First-principles data

| Formula | Space group | Theory | Remark | ΔH_mix relative to SnGe3Si8 (P1) and SnC3Si8 (P1) [meV atom⁻¹] |
|---|---|---|---|---|
| monoclinic SnGe2CSi8 | Cm | DFT (PBE) | doubtful: the cell and its end members may not have kept one structure | 92.38 |